Computed values

| compound | system | theory | remark | ΔBE(O 1s) relative to the O mean in the defect-free film [eV] |
|---|---|---|---|---|
| amorphous In-Ga-Zn oxide (In:Ga:Zn = 3:1:1) | O atom (neighbours In at 2.08 Å (which has 5 O), In at 2.20 Å (5 O), In at 2.26 Å (6 O), Zn at 2.43 Å (5 O); 2.67 Å from the defect) at interstitial H (charge -1; as H on metal; nearest metals In at 1.8 Å, Zn at 1.9 Å, Ga at 2.7 Å, In at 2.9 Å and In at 3.3 Å) | HSE06 ΔSCF on r²SCAN geometries | not checked against measurements; a learned potential made the glass; usually not the lowest form at this charge; without the cell's charged background, about 0.2 eV higher per unit of positive charge | -0.72 |